Computed values

trigonal Mg4SnSiO8 [P3m1] (-1% [1-100] uniaxial strain) was studied in TASK, where its calculated lowest direct bandgap equals 4.693 eV.